Simulation summary

Within DFT (LDA), TiO<sub>2</sub> (anatase, 8 f.u. cell, 1 Zr in place of Ti) ((101) film at 0% biaxial strain, space group P-42m, the ideal anatase cell's axes, single domain at 0 K and fixed strain) (remark: the same calculation in r2SCAN+rVV10 missed its lab check; r2SCAN+rVV10 missed a lab check of how strain shifts anatase's soft mode) is found to have an electric-field-induced polarisation at 1 MV/cm along the softer of the two film-normal directions of 5.02 μC cm⁻² and a dielectric energy storage density under 1 MV/cm perpendicular to the film for the softer field sign of 2.48 J/cm³.
The etch step (*Si)2(*SiH)Si(NH2) + HF(g) + HF(g) → (*Si)2(*SiH)SiF + HF(g) + NH3(g) (HF replacing NH2, with a second HF as the proton's relay) on Si(100)-(2×1), with one NH2 and one H on each dimer, and every NH2 on the same side of the row (1.18 nm² cell) was studied in r2SCAN+rVV10, where its Δμ per cell along the outward normal (final minus initial surface, any gaseous product removed) equals -0.10 e Å.